Relaxed structures from a DFT study of Si substituting for Hf at the (101) twin boundary in monoclinic HfO2

They can include metastable forms and reference structures, such as a clean host or a free molecule. Learned potentials proposed many of the starting structures, and made any amorphous part.

A periodic cell (79 Hf, 160 O and 1 Si atoms), relaxed in r2SCAN:
240
Lattice="5.1817 7.9432 0 -5.1817 7.9432 0 0 0 33.8204" pbc="T T T"
Hf -2.661 7.892 0.116
Hf 2.521 7.892 0.115
O -3.783 5.927 0.176
O 1.399 5.927 0.176
O -0.989 9.072 0.295
O 4.192 9.072 0.295
O -1.542 6.82 1.486
O 3.64 6.82 1.486
O 1.299 3.755 1.553
Hf -0.137 5.377 1.62
O 1.299 11.699 1.553
Hf -0.137 13.32 1.62
Hf 0.252 1.932 1.73
Hf 0.252 9.875 1.73
O -1.319 3.633 1.813
O -1.319 11.575 1.812
O -3.563 8.341 1.896
O 1.619 8.341 1.896
O 1.329 5.804 3.141
O -0.944 8.895 3.119
O 4.237 8.894 3.119
O 1.33 13.748 3.142
Hf -2.31 7.406 3.348
Hf 2.871 7.404 3.348
Hf 2.439 3.973 3.437
Hf 2.438 11.916 3.438
O -1.197 5.595 3.646
O -1.196 13.537 3.644
O 1.027 2.511 3.667
O 1.028 10.454 3.667
O -1.585 2.962 4.793
O -3.802 7.85 4.817
O 1.379 7.848 4.817
O -1.583 10.906 4.793
Hf -0.16 1.526 5.013
Hf -0.159 9.471 5.015
Hf 0.279 6.028 5.124
Hf 0.28 13.973 5.121
O 1.742 4.631 5.34
O -1.273 7.649 5.316
O 3.908 7.646 5.314
O 1.738 12.571 5.343
O -0.845 4.978 6.488
O -3.855 9.908 6.504
O 1.324 9.904 6.508
O -0.842 12.925 6.489
Hf -2.306 3.582 6.706
Hf -2.303 11.532 6.705
Hf -2.747 8.09 6.808
Hf 2.431 8.087 6.807
O -4.213 6.699 7.032
O 0.965 6.7 7.033
O -1.2 9.711 7.005
O 3.981 9.708 6.997
O 1.403 4.035 8.172
O -1.618 7.032 8.164
O 3.56 7.041 8.167
O 1.397 11.954 8.191
Hf -0.15 5.639 8.396
Hf -0.154 13.593 8.394
Hf 0.29 2.205 8.475
Hf 0.284 10.143 8.491
O -1.26 3.814 8.697
O -3.435 8.744 8.715
O 1.741 8.742 8.717
O -1.259 11.772 8.706
O -3.852 6.04 9.863
O 1.326 6.068 9.882
O -0.855 9.102 9.863
O 4.351 9.1 9.851
Hf -2.316 7.686 10.075
Hf 2.878 7.727 10.085
Hf -2.742 4.242 10.175
Hf 2.444 4.279 10.177
O 1.002 2.867 10.353
O -1.204 5.873 10.379
O 1.027 10.751 10.395
O -1.214 13.863 10.382
O -3.814 8.056 11.54
O -1.507 11.248 11.542
O -1.57 3.221 11.587
O 1.379 8.089 11.583
Hf -0.08 1.836 11.76
Hf -0.134 9.75 11.765
Hf 0.256 6.302 11.882
Hf 0.255 14.234 11.88
O 1.66 4.858 12.109
O -1.282 7.957 12.063
O 3.915 8.017 12.111
O 1.659 12.79 12.07
O -3.603 10.145 12.928
O -1.006 5.444 13.22
O 1.432 10.128 13.241
O -0.979 13.323 13.218
Hf -2.349 3.881 13.429
Hf -2.342 11.744 13.413
Hf -2.777 8.362 13.527
Hf 2.407 8.282 13.566
O -1.128 9.956 13.742
O -4.127 6.866 13.769
O 0.995 6.888 13.822
O -0.868 2.202 13.89
O 3.651 7.421 15.003
O 1.206 12.161 14.991
Hf -0.161 13.822 15.141
Si 0.153 2.427 15.223
O 1.098 3.827 15.207
O -1.539 4.269 15.247
Hf -0.381 5.967 15.208
O -1.692 7.542 15.2
O -3.873 9.166 15.226
Hf 0.273 10.393 15.271
O -1.384 12.042 15.284
O 1.744 8.982 15.437
O -0.817 2.245 16.587
O 1.09 6.602 16.564
O -4.163 6.838 16.606
O -1.211 9.917 16.675
Hf 2.691 7.735 16.765
Hf -2.776 8.352 16.891
Hf -2.433 11.78 17.042
Hf -2.34 3.906 17.073
O -1.311 13.767 17.106
O -1.106 5.59 17.208
O 1.168 10.631 17.222
O -3.583 10.159 17.527
O 1.552 4.831 18.382
O -1.283 8.019 18.388
O 3.95 8.116 18.366
O 1.667 12.927 18.391
Hf 0.206 6.359 18.541
Hf 0.223 14.309 18.521
Hf -0.126 9.834 18.622
Hf -0.076 1.914 18.684
O 1.395 8.117 18.704
O -1.443 11.433 18.819
O -1.544 3.33 18.864
O -3.828 8.07 18.861
O 1.044 10.815 20.032
O -1.244 13.958 20.029
O 1.053 2.889 20.098
O -1.22 5.955 20.073
Hf -2.771 4.347 20.283
Hf 2.431 4.372 20.258
Hf 2.847 7.825 20.332
Hf -2.326 7.772 20.362
O 1.313 6.162 20.546
O -3.88 6.133 20.593
O -0.898 9.225 20.556
O 4.324 9.199 20.592
O -1.269 3.907 21.742
O -3.459 8.812 21.724
O 1.707 8.819 21.703
O -1.263 11.873 21.723
Hf 0.264 10.237 21.924
Hf 0.283 2.291 21.96
Hf -0.157 5.73 22.046
Hf -0.17 13.697 22.045
O 1.385 12.046 22.24
O 1.395 4.133 22.252
O -1.628 7.123 22.273
O 3.533 7.129 22.253
O -4.236 6.807 23.406
O 0.947 6.806 23.402
O -1.214 9.809 23.42
O 3.967 9.799 23.432
Hf -2.756 8.189 23.627
Hf 2.422 8.188 23.622
Hf -2.321 3.679 23.728
Hf -2.315 11.633 23.728
O 1.312 2.07 23.924
O 1.309 10.005 23.914
O -0.834 5.053 23.96
O -0.835 13.004 23.958
O 1.759 4.768 25.079
O 3.901 7.747 25.108
O -1.276 7.752 25.108
O 1.755 12.708 25.076
Hf 0.272 6.142 25.311
Hf 0.274 14.086 25.314
Hf -0.17 1.632 25.41
Hf -0.165 9.578 25.404
O -1.653 3.009 25.642
O -3.796 7.968 25.61
O 1.385 7.967 25.608
O -1.65 10.954 25.64
O 0.941 2.718 26.758
O -1.207 5.706 26.799
O 0.942 10.661 26.756
O -1.206 13.648 26.801
Hf 2.423 4.093 26.99
Hf 2.422 12.038 26.991
Hf -2.314 7.53 27.093
Hf 2.865 7.527 27.091
O 1.316 5.916 27.289
O -0.843 8.917 27.313
O 4.339 8.914 27.314
O 1.317 13.86 27.289
O -3.441 8.594 28.45
O 1.741 8.593 28.449
O -1.283 3.655 28.483
O -1.283 11.598 28.484
Hf 0.271 2.04 28.672
Hf 0.271 9.983 28.671
Hf -0.167 5.48 28.783
Hf -0.167 13.424 28.784
O 1.372 3.863 28.976
O -1.598 6.911 29.003
O 3.583 6.91 29.004
O 1.372 11.806 28.975
O -4.165 6.478 30.125
O 1.016 6.478 30.125
O -1.201 9.551 30.152
O 3.981 9.551 30.152
Hf -2.747 7.935 30.358
Hf 2.434 7.935 30.357
Hf -2.316 11.364 30.447
Hf 2.865 11.364 30.447
O -0.946 4.909 30.677
O -3.857 9.767 30.651
O 1.325 9.767 30.651
O -0.945 12.852 30.677
O 1.618 4.367 31.898
O 1.618 12.31 31.898
O -1.323 7.597 31.985
O 3.859 7.597 31.985
Hf 0.249 5.899 32.065
Hf 0.249 13.842 32.065
Hf -0.14 1.4 32.177
O -3.885 7.723 32.24
O 1.297 7.723 32.24
Hf -0.139 9.343 32.177
O -1.545 2.843 32.307
O -1.545 10.786 32.307
O -0.989 5.098 33.501
O -0.989 13.041 33.501
O -3.784 9.897 33.617
O 1.397 9.898 33.617
Hf 2.521 3.921 33.678
Hf 2.521 11.864 33.679

A periodic cell (80 Hf and 160 O atoms), relaxed in r2SCAN:
240
Lattice="5.1817 7.9432 0 -5.1817 7.9432 0 0 0 33.8204" pbc="T T T"
Hf -2.666 7.895 0.116
Hf 2.516 7.895 0.116
O -3.788 5.93 0.176
O 1.394 5.93 0.177
O -0.993 9.074 0.295
O 4.188 9.074 0.295
O -1.548 6.822 1.487
O 3.634 6.822 1.487
O 1.294 3.758 1.553
Hf -0.141 5.38 1.62
O 1.294 11.701 1.553
Hf -0.142 13.323 1.619
Hf 0.246 1.935 1.73
Hf 0.246 9.878 1.73
O -1.324 3.635 1.814
O -1.324 11.578 1.814
O -3.567 8.345 1.897
O 1.614 8.345 1.897
O 1.324 5.807 3.143
O -0.948 8.895 3.12
O 4.233 8.895 3.12
O 1.324 13.75 3.143
Hf -2.316 7.407 3.349
Hf 2.865 7.406 3.349
Hf 2.433 3.976 3.439
Hf 2.433 11.92 3.438
O -1.202 5.596 3.647
O -1.201 13.539 3.646
O 1.02 2.516 3.669
O 1.02 10.459 3.669
O -1.592 2.962 4.794
O -3.809 7.852 4.819
O 1.373 7.852 4.82
O -1.593 10.905 4.795
Hf -0.166 1.528 5.014
Hf -0.166 9.472 5.015
Hf 0.272 6.031 5.126
Hf 0.273 13.974 5.124
O 1.738 4.636 5.345
O -1.281 7.649 5.316
O 3.9 7.647 5.315
O 1.737 12.579 5.345
O -0.846 4.977 6.489
O -3.862 9.911 6.508
O 1.319 9.911 6.508
O -0.846 12.918 6.488
Hf -2.31 3.584 6.705
Hf -2.312 11.528 6.708
Hf -2.757 8.09 6.808
Hf 2.424 8.091 6.808
O -4.229 6.707 7.037
O 0.953 6.707 7.039
O -1.204 9.707 7.001
O 3.978 9.707 6.999
O 1.391 4.032 8.186
O -1.635 7.024 8.161
O 3.543 7.023 8.161
O 1.389 11.969 8.187
Hf -0.158 5.638 8.399
Hf -0.164 13.582 8.393
Hf 0.281 2.205 8.482
Hf 0.279 10.145 8.486
O -1.271 3.815 8.692
O -3.432 8.756 8.719
O 1.746 8.752 8.72
O -1.274 11.758 8.7
O -0.846 9.088 9.847
O 4.34 9.081 9.84
O -3.863 6.075 9.875
O 1.32 6.073 9.89
Hf -2.308 7.692 10.07
Hf 2.869 7.693 10.075
Hf -2.755 4.26 10.167
Hf 2.429 4.263 10.185
O 0.976 2.86 10.383
O -1.205 5.877 10.379
O 0.984 10.787 10.39
O -1.208 13.819 10.372
O -1.592 3.238 11.54
O -3.782 8.118 11.572
O 1.399 8.123 11.58
O -1.597 11.175 11.554
Hf -0.146 1.812 11.748
Hf -0.153 9.757 11.758
Hf 0.271 6.313 11.896
Hf 0.269 14.247 11.869
O 1.693 4.882 12.113
O -1.246 7.942 12.057
O 3.926 7.935 12.062
O 1.676 12.797 12.069
O 1.342 2.276 13.166
O -0.978 5.411 13.239
O 1.323 10.186 13.238
O -0.929 13.29 13.22
Hf -2.335 3.87 13.423
Hf -2.739 8.343 13.525
Hf 2.43 8.356 13.537
Hf -2.324 11.793 13.456
O -1.198 2.026 13.721
O -4.09 6.837 13.754
O 1.019 6.912 13.806
O -1.206 9.955 13.754
O 3.682 7.427 15.005
O 1.42 12.16 15.091
Hf 0.197 2.483 15.232
O 1.436 4.137 15.183
Hf -0.253 5.975 15.215
O -1.615 7.465 15.198
O -3.652 8.96 15.226
Hf -0.113 13.847 15.158
O -1.237 4.078 15.253
Hf 0.274 10.413 15.266
O -1.177 12.03 15.306
O 1.717 8.995 15.394
O 1.106 6.734 16.596
O -4.133 6.818 16.627
O -1.219 1.968 16.73
O -1.267 9.915 16.685
Hf 2.755 7.872 16.769
Hf -2.716 8.312 16.887
Hf -2.363 3.876 17.035
Hf -2.379 11.835 17.016
O -1.277 13.76 17.11
O -1.062 5.542 17.181
O 1.114 10.633 17.218
O 1.331 2.343 17.257
O 1.606 4.872 18.367
O -1.234 8.001 18.395
O 1.679 12.919 18.377
Hf 0.239 6.372 18.524
O 3.983 8.027 18.456
Hf 0.246 14.32 18.543
Hf -0.117 9.821 18.639
Hf -0.152 1.892 18.693
O 1.425 8.158 18.745
O -3.78 8.138 18.82
O -1.505 11.356 18.827
O -1.559 3.355 18.871
O 1.024 10.84 20.038
O 1.036 2.881 20.057
O -1.211 5.96 20.069
O -1.226 13.904 20.052
Hf -2.765 4.359 20.27
Hf 2.427 4.351 20.252
Hf -2.31 7.776 20.364
Hf 2.846 7.787 20.353
O 1.316 6.158 20.542
O -3.881 6.162 20.568
O -0.882 9.21 20.575
O 4.303 9.204 20.608
O -1.271 3.91 21.74
O -3.452 8.821 21.718
O 1.715 8.823 21.708
O -1.271 11.854 21.734
Hf 0.27 10.24 21.932
Hf 0.281 2.292 21.95
Hf -0.158 5.728 22.04
Hf -0.169 13.68 22.043
O 1.391 4.124 22.237
O 1.386 12.062 22.238
O -1.636 7.114 22.274
O 3.532 7.112 22.267
O -1.21 1.857 23.431
O -4.242 6.81 23.4
O 0.943 6.809 23.398
O -1.21 9.802 23.425
Hf -2.759 8.187 23.625
Hf 2.421 8.19 23.623
Hf -2.318 3.681 23.725
Hf -2.316 11.626 23.726
O 1.312 2.071 23.921
O 1.311 10.013 23.915
O -0.829 5.051 23.958
O -0.831 12.995 23.959
O 1.76 4.77 25.074
O -1.279 7.75 25.109
O 3.901 7.748 25.108
O 1.76 12.714 25.074
Hf 0.272 6.142 25.308
Hf 0.272 14.086 25.31
Hf -0.17 1.633 25.407
Hf -0.168 9.577 25.403
O -1.654 3.01 25.641
O -3.798 7.969 25.608
O 1.384 7.97 25.606
O -1.653 10.952 25.64
O 0.938 2.721 26.756
O -1.207 5.707 26.799
O 0.939 10.665 26.755
O -1.207 13.649 26.799
Hf 2.421 4.095 26.988
Hf 2.421 12.039 26.988
Hf -2.316 7.53 27.091
Hf 2.864 7.528 27.09
O 1.315 5.918 27.287
O -0.844 8.917 27.312
O 4.337 8.916 27.313
O 1.315 13.861 27.288
O -3.442 8.596 28.449
O 1.739 8.595 28.448
O -1.286 3.657 28.483
O -1.286 11.6 28.483
Hf 0.269 2.042 28.671
Hf 0.268 9.985 28.67
Hf -0.169 5.482 28.781
Hf -0.169 13.425 28.782
O 1.37 3.865 28.975
O -1.601 6.912 29.003
O 3.581 6.911 29.003
O 1.37 11.808 28.974
O -4.168 6.48 30.124
O 1.013 6.48 30.124
O -1.204 9.553 30.151
O 3.978 9.553 30.151
Hf -2.75 7.937 30.356
Hf 2.431 7.937 30.356
Hf -2.319 11.366 30.446
Hf 2.863 11.367 30.446
O -0.948 4.91 30.676
O -3.86 9.769 30.651
O 1.322 9.769 30.651
O -0.948 12.853 30.676
O 1.615 4.369 31.898
O 1.614 12.313 31.898
O -1.326 7.6 31.985
O 3.855 7.599 31.985
Hf 0.245 5.901 32.064
Hf 0.245 13.845 32.064
Hf -0.143 1.402 32.176
O -3.889 7.725 32.239
O 1.293 7.725 32.239
Hf -0.143 9.345 32.176
O -1.549 2.845 32.307
O -1.549 10.788 32.307
O -0.993 5.1 33.501
O -0.993 13.043 33.501
O -3.788 9.9 33.617
O 1.393 9.9 33.617
Hf 2.517 3.923 33.678
Hf 2.517 11.866 33.678

A slab (79 Hf, 160 O and 1 Si atoms), relaxed in r2SCAN:
240
Lattice="5.1817 7.9432 0 -5.1817 7.9432 0 0 0 45.93" pbc="T T F"
O 1.063 3.151 6.503
O 1.063 11.094 6.503
O -1.451 6.026 6.733
O 3.731 6.026 6.733
O -1.143 9.263 6.881
O 4.039 9.263 6.881
Hf -2.928 4.561 7.128
Hf 2.254 4.561 7.128
O -3.973 6.281 7.214
O 1.209 6.281 7.214
Hf -2.395 7.771 7.198
Hf 2.787 7.771 7.198
Hf 0.056 2.321 8.063
Hf 0.056 10.264 8.063
O -1.365 3.969 8.319
O -3.669 8.893 8.336
O 1.513 8.894 8.336
O -1.365 11.912 8.319
Hf -0.24 5.832 8.658
Hf -0.24 13.775 8.658
O 1.275 4.219 8.883
O -1.633 7.331 8.94
O 3.548 7.331 8.94
O 1.275 12.162 8.883
O -1.222 1.949 9.984
O -4.264 6.869 10.017
O 0.917 6.869 10.017
O -1.222 9.892 9.984
Hf -2.861 8.335 10.336
Hf 2.321 8.335 10.336
Hf -2.375 3.704 10.364
Hf -2.375 11.647 10.364
O -0.958 5.19 10.534
O -0.958 13.133 10.534
O 1.356 2.154 10.683
O 1.356 10.097 10.683
O 1.662 4.803 11.708
O -1.36 7.858 11.737
O 3.822 7.857 11.737
O 1.662 12.746 11.708
Hf 0.209 6.193 11.921
Hf 0.209 14.136 11.921
Hf -0.208 1.729 12.011
Hf -0.208 9.672 12.011
O -3.882 8.007 12.249
O 1.299 8.007 12.249
O -1.64 3.145 12.255
O -1.64 11.088 12.255
O 0.923 2.759 13.403
O -1.263 5.791 13.418
O 0.923 10.702 13.403
O -1.263 13.734 13.418
Hf 2.364 4.167 13.622
Hf 2.364 12.111 13.621
Hf -2.367 7.605 13.729
Hf 2.814 7.605 13.729
O 1.263 5.971 13.921
O -0.923 9.018 13.932
O 4.259 9.018 13.932
O 1.263 13.914 13.921
O -1.338 3.732 15.112
O -3.519 8.635 15.09
O 1.663 8.635 15.09
O -1.338 11.675 15.112
Hf 0.213 2.103 15.301
Hf 0.213 10.047 15.301
Hf -0.219 5.549 15.415
Hf -0.219 13.492 15.415
O 1.314 3.925 15.613
O -1.639 6.991 15.631
O 3.543 6.991 15.631
O 1.314 11.868 15.613
O -4.209 6.526 16.765
O 0.972 6.526 16.765
O -1.263 9.619 16.783
O 3.919 9.619 16.783
Hf -2.806 7.997 16.994
Hf 2.375 7.997 16.994
Hf -2.374 11.43 17.082
Hf 2.808 11.43 17.082
O -1.01 4.979 17.31
O -3.915 9.825 17.287
O 1.267 9.825 17.287
O -1.01 12.923 17.31
O 1.554 4.419 18.537
O 1.554 12.362 18.538
O -1.38 7.659 18.619
O 3.802 7.659 18.619
Hf 0.19 5.957 18.701
Hf 0.19 13.9 18.701
Hf -0.198 1.461 18.811
Hf -0.198 9.404 18.811
O -1.602 2.904 18.943
O -3.944 7.781 18.877
O 1.238 7.78 18.877
O -1.602 10.847 18.943
O -1.05 5.156 20.138
O -1.05 13.099 20.138
Hf 2.461 3.976 20.316
O -3.843 9.953 20.255
O 1.338 9.953 20.255
Hf 2.46 11.919 20.316
O -3.844 5.983 20.635
O 1.338 5.983 20.635
Hf -2.721 7.949 20.574
Hf 2.461 7.949 20.574
O -1.05 9.128 20.752
O 4.132 9.128 20.752
O -1.605 6.874 21.946
O 3.577 6.874 21.946
O 1.237 3.809 22.012
O 1.237 11.753 22.013
Hf -0.199 5.431 22.077
Hf -0.199 13.374 22.077
Hf 0.189 1.986 22.189
Hf 0.189 9.929 22.189
O -1.382 3.686 22.272
O -1.382 11.629 22.271
O -3.623 8.398 22.356
O 1.559 8.398 22.356
O 1.266 5.857 23.602
O -1.004 8.942 23.578
O 4.178 8.942 23.578
O 1.266 13.8 23.602
Hf -2.375 7.455 23.808
Hf 2.808 7.455 23.808
Hf 2.376 4.026 23.898
Hf 2.376 11.969 23.898
O 0.958 2.569 24.13
O -1.259 5.643 24.104
O 0.958 10.512 24.129
O -1.259 13.587 24.104
O -1.656 3.003 25.253
O -3.867 7.9 25.28
O 1.315 7.899 25.279
O -1.656 10.946 25.253
Hf -0.224 1.574 25.474
Hf -0.224 9.517 25.473
Hf 0.213 6.078 25.584
Hf 0.213 14.021 25.584
O 1.684 4.689 25.806
O -1.342 7.693 25.774
O 3.84 7.693 25.774
O 1.685 12.632 25.806
O -0.899 5.011 26.944
O -0.898 12.955 26.943
O 1.26 2.013 26.968
O 1.26 9.955 26.966
Hf -2.372 11.569 27.164
Hf 2.809 11.569 27.166
Hf -2.815 8.135 27.268
Hf 2.367 8.134 27.268
O -4.299 6.762 27.5
O 0.881 6.763 27.499
O -1.261 9.746 27.458
O 3.921 9.746 27.459
O 1.329 4.067 28.646
O -1.714 7.046 28.617
O 3.472 7.046 28.617
O 1.33 12.011 28.646
Hf 0.217 2.244 28.946
Hf -0.224 5.676 28.851
Hf 0.218 10.188 28.943
Hf -0.219 13.616 28.852
O -1.335 11.793 29.146
O -1.336 3.848 29.152
O -3.477 8.816 29.186
O 1.71 8.82 29.182
O -3.924 6.11 30.341
O 1.256 6.12 30.328
O -0.883 9.088 30.293
O 4.3 9.091 30.3
Hf -2.379 7.72 30.533
Hf 2.806 7.722 30.529
Hf 2.371 4.293 30.631
Hf 2.375 12.23 30.647
O -1.259 5.902 30.831
O -1.258 13.843 30.835
O 0.879 2.924 30.862
O 0.875 10.871 30.857
O -1.707 3.206 31.991
O -3.852 8.146 32.023
O 1.333 8.165 32.008
O -1.716 11.148 31.974
Hf -0.219 1.83 32.204
Hf -0.229 9.775 32.195
Hf 0.22 6.35 32.312
Hf 0.221 14.279 32.32
O 1.707 4.977 32.539
O -1.337 7.948 32.518
O 3.851 7.945 32.522
O 1.701 12.907 32.564
O 1.29 2.241 33.682
O -0.913 5.272 33.66
O 1.283 10.217 33.661
O -0.897 13.18 33.69
Hf -2.37 3.893 33.938
Hf -2.398 11.826 33.908
Hf -2.802 8.351 34.025
Hf 2.381 8.376 33.999
O -1.218 2.082 34.182
O -4.305 7 34.241
O 0.882 7.027 34.222
O -1.235 10.01 34.169
O 1.254 4.345 35.252
O -1.717 7.267 35.398
O 3.5 7.314 35.392
O 1.301 12.263 35.393
Hf 0.282 2.58 35.591
Hf -0.227 5.877 35.569
Hf 0.266 10.496 35.562
Hf -0.235 13.812 35.576
O -1.338 4.104 35.944
O -3.456 9.084 35.916
O 1.772 9.134 35.868
O -1.364 12.005 35.963
O -0.91 1.508 36.943
O -0.826 9.335 36.864
O -3.921 6.425 37.039
O 1.203 6.571 36.982
Hf 2.79 8.016 37.248
Hf -2.37 7.997 37.295
O 1.097 3.111 37.621
O 3.917 6.067 37.604
O -1.297 6.11 37.711
O 0.91 10.928 37.675
Hf -2.794 4.41 37.816
Hf 2.72 4.276 37.915
Si -0.186 9.733 38.369
O 1.228 8.633 38.599
Hf -0.23 1.984 38.703
Hf 0.329 6.747 38.75
O -3.834 8.425 38.751
Hf 0.285 14.665 38.789
O -1.277 10.975 38.857
O -1.535 3.431 38.953
O -1.076 8.378 39.041
O 3.95 8.186 39.131
O 1.663 5.373 39.291
O 1.441 13.218 39.374

A slab (79 Hf, 160 O and 1 Si atoms), relaxed in r2SCAN:
240
Lattice="5.1817 7.9432 0 -5.1817 7.9432 0 0 0 45.93" pbc="T T F"
O 1.061 3.151 6.501
O 1.061 11.094 6.501
O -1.453 6.027 6.731
O 3.729 6.027 6.731
O -1.145 9.263 6.879
O 4.037 9.263 6.879
Hf -2.93 4.561 7.126
Hf 2.252 4.561 7.126
O -3.975 6.282 7.213
O 1.207 6.281 7.213
Hf -2.397 7.771 7.196
Hf 2.784 7.771 7.196
Hf 0.054 2.321 8.061
Hf 0.054 10.265 8.061
O -1.367 3.969 8.317
O -3.671 8.894 8.334
O 1.511 8.894 8.334
O -1.367 11.912 8.317
Hf -0.243 5.832 8.656
Hf -0.243 13.775 8.656
O 1.273 4.219 8.881
O -1.636 7.331 8.939
O 3.546 7.331 8.939
O 1.273 12.162 8.881
O -1.224 1.949 9.982
O -4.267 6.869 10.016
O 0.915 6.869 10.016
O -1.224 9.892 9.982
Hf -2.863 8.336 10.334
Hf 2.319 8.336 10.334
Hf -2.377 3.704 10.362
Hf -2.377 11.647 10.362
O -0.96 5.19 10.533
O -0.96 13.134 10.533
O 1.354 2.155 10.681
O 1.354 10.098 10.681
O 1.661 4.803 11.706
O -1.361 7.858 11.735
O 3.82 7.858 11.735
O 1.661 12.746 11.706
Hf 0.207 6.193 11.919
Hf 0.207 14.136 11.919
Hf -0.21 1.729 12.01
Hf -0.21 9.672 12.01
O -3.884 8.007 12.247
O 1.298 8.007 12.247
O -1.642 3.145 12.253
O -1.642 11.088 12.253
O 0.921 2.76 13.401
O -1.265 5.791 13.416
O 0.921 10.703 13.401
O -1.265 13.734 13.416
Hf 2.363 4.168 13.62
Hf 2.363 12.111 13.62
Hf -2.369 7.605 13.727
Hf 2.813 7.605 13.727
O 1.262 5.971 13.92
O -0.924 9.018 13.931
O 4.258 9.018 13.931
O 1.262 13.914 13.92
O -1.339 3.732 15.11
O -3.52 8.635 15.088
O 1.662 8.635 15.088
O -1.339 11.675 15.11
Hf 0.212 2.103 15.299
Hf 0.212 10.047 15.299
Hf -0.221 5.549 15.413
Hf -0.221 13.492 15.413
O 1.313 3.925 15.612
O -1.641 6.991 15.629
O 3.541 6.991 15.629
O 1.313 11.868 15.612
O -4.211 6.526 16.763
O 0.971 6.526 16.763
O -1.264 9.619 16.781
O 3.918 9.619 16.781
Hf -2.808 7.997 16.992
Hf 2.374 7.997 16.992
Hf -2.375 11.429 17.08
Hf 2.806 11.429 17.08
O -1.011 4.979 17.309
O -3.916 9.825 17.285
O 1.265 9.825 17.285
O -1.011 12.922 17.309
O 1.553 4.419 18.536
O 1.553 12.362 18.536
O -1.381 7.659 18.617
O 3.801 7.659 18.617
Hf 0.189 5.956 18.7
Hf 0.189 13.899 18.7
Hf -0.199 1.461 18.81
Hf -0.199 9.404 18.81
O -1.603 2.904 18.941
O -3.945 7.78 18.875
O 1.237 7.78 18.875
O -1.603 10.847 18.941
O -1.051 5.155 20.137
O -1.051 13.098 20.137
Hf 2.46 3.976 20.315
O -3.844 9.952 20.253
O 1.338 9.952 20.253
Hf 2.46 11.919 20.315
O -3.844 5.982 20.633
O 1.337 5.982 20.633
Hf -2.722 7.949 20.572
Hf 2.46 7.949 20.572
O -1.051 9.128 20.75
O 4.131 9.128 20.75
O -1.604 6.873 21.944
O 3.577 6.873 21.944
O 1.238 3.809 22.011
O 1.238 11.752 22.011
Hf -0.199 5.43 22.076
Hf -0.199 13.373 22.076
Hf 0.189 1.985 22.188
Hf 0.189 9.929 22.187
O -1.382 3.685 22.27
O -1.382 11.628 22.27
O -3.624 8.396 22.354
O 1.558 8.396 22.354
O 1.266 5.856 23.601
O -1.004 8.942 23.577
O 4.178 8.942 23.577
O 1.266 13.799 23.601
Hf -2.374 7.454 23.806
Hf 2.808 7.454 23.806
Hf 2.376 4.024 23.897
Hf 2.376 11.968 23.897
O 0.959 2.567 24.128
O -1.259 5.643 24.103
O 0.959 10.51 24.127
O -1.259 13.586 24.103
O -1.655 3.003 25.252
O -3.867 7.898 25.277
O 1.315 7.898 25.277
O -1.655 10.946 25.252
Hf -0.224 1.573 25.472
Hf -0.224 9.516 25.472
Hf 0.214 6.077 25.582
Hf 0.214 14.019 25.583
O 1.684 4.686 25.805
O -1.341 7.692 25.772
O 3.841 7.692 25.772
O 1.684 12.63 25.805
O -0.899 5.011 26.942
O -0.899 12.954 26.943
O 1.261 2.011 26.966
O 1.261 9.954 26.965
Hf -2.372 11.568 27.165
Hf 2.811 11.567 27.164
Hf -2.814 8.133 27.266
Hf 2.368 8.133 27.267
O -4.297 6.759 27.498
O 0.885 6.759 27.498
O -1.261 9.746 27.457
O 3.922 9.745 27.458
O 1.331 4.063 28.648
O -1.708 7.05 28.615
O 3.474 7.048 28.616
O 1.331 12.009 28.646
Hf -0.221 5.673 28.849
Hf 0.218 2.243 28.945
Hf 0.218 10.186 28.943
Hf -0.221 13.618 28.85
O -1.333 3.847 29.149
O -1.333 11.792 29.149
O -3.475 8.814 29.182
O 1.708 8.815 29.18
O -3.925 6.117 30.332
O 1.259 6.11 30.331
O -0.885 9.093 30.297
O 4.301 9.092 30.3
Hf -2.376 7.723 30.53
Hf 2.807 7.724 30.53
Hf 2.375 4.287 30.64
Hf 2.372 12.231 30.638
O -1.261 5.903 30.828
O -1.258 13.845 30.835
O 0.885 2.917 30.863
O 0.88 10.862 30.857
O -1.713 3.199 31.985
O -3.85 8.156 32.02
O 1.333 8.158 32.002
O -1.703 11.153 31.994
Hf -0.222 1.833 32.206
Hf -0.22 9.774 32.203
Hf 0.224 6.344 32.306
Hf 0.223 14.286 32.316
O 1.694 4.957 32.545
O -1.334 7.956 32.522
O 3.851 7.954 32.523
O 1.691 12.9 32.54
O 1.292 2.248 33.695
O -0.923 5.264 33.652
O 1.286 10.184 33.674
O -0.926 13.229 33.68
Hf -2.387 3.885 33.923
Hf -2.382 11.841 33.927
Hf -2.807 8.37 34.011
Hf 2.383 8.366 34.014
O -1.218 2.079 34.192
O -4.271 6.99 34.232
O 0.905 7.001 34.207
O -1.226 10.027 34.202
O 1.257 4.33 35.297
O 1.225 12.262 35.253
O -1.657 7.314 35.38
O 3.53 7.335 35.395
Hf -0.211 5.854 35.546
Hf 0.275 2.553 35.608
Hf 0.276 10.507 35.594
Hf -0.216 13.812 35.573
O -1.382 4.094 35.946
O -3.485 9.037 35.925
O 1.736 9.114 35.902
O -1.388 12.075 35.969
O 1.225 6.581 36.939
O -0.907 1.529 37.003
O -0.957 9.494 36.978
O -3.834 6.366 37.052
Hf -2.312 7.93 37.245
Hf 2.843 8.012 37.279
O 1.067 3.133 37.612
O -1.066 6.079 37.615
O 3.949 6.141 37.628
O 1.093 11.045 37.66
Hf -2.566 4.468 37.931
Hf 2.462 4.547 37.853
Si 0.364 6.863 38.458
O 1.34 8.33 38.651
O -3.719 8.425 38.735
Hf -0.191 9.914 38.703
Hf -0.15 1.963 38.756
Hf 0.373 14.663 38.803
O -0.927 7.947 39.018
O -1.549 11.388 39.002
O -1.464 3.384 39.098
O 1.218 5.635 39.164
O 4.088 8.178 39.214
O 1.558 13.256 39.438
